Simulation summary

1. Ag1 S2 [Cc]: r2SCAN shifted to the HSE06 gap refractive index n for 589 nm light polarised almost normal to the a–b plane 2.52, refractive index for 589 nm light polarised parallel to the b-axis 2.91, refractive index for 589 nm light polarised at an angle of 5° to the a-axis 2.92
2. Hf2 N3 Sc2 [C2/m]: r²SCAN absolute value of eQV_zz/h at the hafnium nucleus 1385 MHz, highest nuclear quadrupole resonance frequency of hafnium 297 MHz
3. ScSbSe [P4/nmm]: r²SCAN unscreened Drude plasma energy 5.06 eV, smallest principal value of unscreened ħω_p 1.28 eV, lowest-energy plasmon 17.34 eV, solar absorptance at zero transmittance 50 %, T_lum (film thickness 10 nm) 38 %, width of the energy range where the principal components of Re ε differ in sign 0.91 eV
4. C4H5N2SCl [Cmcm]: r2SCAN+rVV10 distance between the nearest hydrogen and nitrogen atoms 1.05 Å, distance between the nearest carbon and hydrogen atoms 1.08 Å, distance between the nearest carbon and nitrogen atoms 1.33 Å, distance between the nearest carbon and sulfur atoms 1.65 Å, distance between the nearest hydrogen and chlorine atoms 1.98 Å